Simulation summary

[PBEsol on HSE06 geometries] Si, Sb–vacancy pair (E center), charge 0, spin 1/2, about Cs symmetry, nucleus: Si with 3 Si at 2.36 to 2.50 Å, 3.67 Å from the atom with the most spin, mean of 2 alike (remark: the ground state is unsure; the isotropic part lacks core polarization): isotropic ²⁹Si hyperfine coupling a = -17.6 MHz, axial ²⁹Si hyperfine coupling b (A∥ = a + 2b) = -1.45 MHz